Zr3Tl (Pm-3n): calculated and measured properties

Band gap: calculated: r²SCAN 0.00 eV; LDA 0.00 eV; PBEsol 0.00 eV; revPBE 0.00 eV; LDA (VWN) 0.00 eV | lab: 0 eV (A15, a metal, no gap)